With r2SCAN+rVV10, we obtain for triclinic C8H12N6O3 [P-1, triclinic] a volume of 9 Å3/atom.
Calculations on Sr3PdAu2 [Cmmm] with r2SCAN meta-GGA yield a volume of 27 Å3/atom.
Calculations on triclinic LaCuW2O8 [P-1, triclinic] with r2SCAN meta-GGA yield a volume of 14 Å3/atom.
Calculations on Cs2PuI6 [Fm-3m] with r2SCAN+U yield a volume of 48 Å3/atom.
With r2SCAN meta-GGA, we obtain for orthorhombic ZnSbF7 [Imma, orthorhombic] a volume of 16 Å3/atom.
Calculations on V14MoRu [P4/mmm] with r2SCAN meta-GGA yield a volume of 13 Å3/atom.
With r2SCAN meta-GGA, we obtain for cubic La4PtIn12 [Im-3m, cubic] a volume of 26 Å3/atom.
Calculations on tetragonal Ti2TaAg [P4/mmm, tetragonal] with r2SCAN meta-GGA yield a volume of 17 Å3/atom.
Calculations on hexagonal GdRh5Si3 [P63/m, hexagonal] with r2SCAN meta-GGA yield a volume of 15 Å3/atom.
With r2SCAN meta-GGA, we obtain for Pd3AgS [Pma2] a volume of 18 Å3/atom.
With r2SCAN meta-GGA, we obtain for cubic RbBaAlH6 [F-43m, cubic] a volume of 14 Å3/atom.
Calculations on cubic La4Ir3 [I-43d, cubic] with r2SCAN meta-GGA yield a volume of 26 Å3/atom.
With r2SCAN meta-GGA, we obtain for monoclinic YScZr2P4 [P2/m, monoclinic] a volume of 20 Å3/atom.
Calculations on Y3Zn2Ga [P-3m1] with r2SCAN meta-GGA yield a volume of 23 Å3/atom.
With r2SCAN meta-GGA, we obtain for BaRhIn4 [Pmma] a volume of 26 Å3/atom.
Calculations on RhPtZn2 [Fm-3m] with r2SCAN meta-GGA yield a volume of 14 Å3/atom.
Calculations on triclinic Ca2CuIrO6 [P-1, triclinic] with r2SCAN+U yield a volume of 12 Å3/atom.
With r2SCAN meta-GGA, we obtain for rhombohedral Hf2Fe9Al8 [R-3m, rhombohedral] a volume of 14 Å3/atom.
With r2SCAN meta-GGA, we obtain for Li2CeAlH8 [P-1] a volume of 9 Å3/atom.
Calculations on orthorhombic YZrCo2Al [Imm2, orthorhombic] with r2SCAN meta-GGA yield a volume of 17 Å3/atom.
Calculations on orthorhombic Sc4Se2S [Cmmm, orthorhombic] with r2SCAN meta-GGA yield a volume of 21 Å3/atom.
Calculations on CsCdAlCl6 [P312] with r2SCAN+rVV10 yield a volume of 31 Å3/atom.
Calculations on La2Pd4Sn3Bi [P-4m2] with r2SCAN meta-GGA yield a volume of 23 Å3/atom.
Calculations on monoclinic Sr2AgCl6 [P21/c, monoclinic] with r2SCAN+rVV10 yield a volume of 25 Å3/atom.